Q: What does MACE-MPA-0 (machine-learned potential) give for ScGaN2 in P4/mmm?
A: The elastic constant C44 is 120.2 GPa, the polycrystalline Poisson's ratio ν (Hill average) is 0.258, the longitudinal wave velocity of the polycrystalline aggregate is 7.875 km/s, the S-wave velocity of the polycrystalline material is 4.500 km/s and the Θ_D (elastic) is 673.1 K.

Q: What does GGA-PBEsol give for fcc Sc?
A: The elastic constant C44 is 35.24 GPa.

Task: estimate the GGA-PBEsol result for InGaAlSb3 in P3m1 (remark: doubtful).
Answer: elastic constant C44 21.75 GPa, polycrystalline Poisson's ratio ν (Hill average) 0.340, estimated Vickers hardness (empirical correlation) 2.635 GPa, longitudinal wave velocity of the polycrystalline aggregate 3.728 km/s, S-wave velocity of the polycrystalline material 1.836 km/s and Θ_D (elastic) 195.7 K

Q: What does MACE-MPA-0 (machine-learned potential) give for GeSi6C6Sn in R3m?
A: The elastic constant C44 is 68.74 GPa, the polycrystalline Poisson's ratio ν (Hill average) is 0.279, the estimated Vickers hardness (empirical correlation) is 12.36 GPa, the longitudinal wave velocity of the polycrystalline aggregate is 8.044 km/s, the S-wave velocity of the polycrystalline material is 4.454 km/s and the Θ_D (elastic) is 637.9 K.

Q: What does SevenNet-0 (machine-learned potential) give for ScYO3 in R-3?
A: The elastic constant C44 is 66.50 GPa, the polycrystalline Poisson's ratio ν (Hill average) is 0.320, the longitudinal wave velocity of the polycrystalline aggregate is 7.253 km/s, the S-wave velocity of the polycrystalline material is 3.729 km/s and the Θ_D (elastic) is 523.0 K.

Task: estimate the GGA-PBEsol result for Mo.
Answer: elastic constant C44 110.0 GPa
Experiment gives Mo (Im-3m) a C44 of 110 GPa (bcc, single crystal, 298 K).

Task: estimate the GGA-PBE result for B2 ScCu in Pm-3m.
Answer: elastic constant C44 48.14 GPa, polycrystalline Poisson's ratio ν (Hill average) 0.303, longitudinal wave velocity of the polycrystalline aggregate 5.222 km/s, S-wave velocity of the polycrystalline material 2.778 km/s and Θ_D (elastic) 356.9 K

Q: What does MACE-MPA-0 (machine-learned potential) give for InGaNAs in P3m1?
A: The elastic constant C44 is 25.96 GPa, the polycrystalline Poisson's ratio ν (Hill average) is 0.345, the longitudinal wave velocity of the polycrystalline aggregate is 4.421 km/s, the S-wave velocity of the polycrystalline material is 2.151 km/s and the Θ_D (elastic) is 266.1 K.

Task: estimate the PET-OMAD-S (machine-learned potential) result for WC-type WN.
Answer: elastic constant C44 79.71 GPa

Q: What does PET-MAD-S 1.6+D3(BJ) (machine-learned potential) give for Hg2SeS in P-4m2 (constrained to the Cd2SeS lattice)?
A: The elastic constant C44 is 15.81 GPa, the polycrystalline Poisson's ratio ν (Hill average) is 0.422, the longitudinal wave velocity of the polycrystalline aggregate is 3.058 km/s, the S-wave velocity of the polycrystalline material is 1.123 km/s and the Θ_D (elastic) is 127.2 K.

Q: What does PET-OMat-S+D3(BJ) (machine-learned potential) give for InF3 in R-3c?
A: The elastic constant C44 is 37.41 GPa, the polycrystalline Poisson's ratio ν (Hill average) is 0.164, the longitudinal wave velocity of the polycrystalline aggregate is 3.336 km/s, the S-wave velocity of the polycrystalline material is 2.116 km/s and the Θ_D (elastic) is 280.7 K.

Task: estimate the SevenNet-l3i5 (machine-learned potential) result for TlGaSb2 in P-4m2.
Answer: elastic constant C44 11.82 GPa, polycrystalline Poisson's ratio ν (Hill average) 0.367, longitudinal wave velocity of the polycrystalline aggregate 2.837 km/s, S-wave velocity of the polycrystalline material 1.300 km/s and Θ_D (elastic) 134.0 K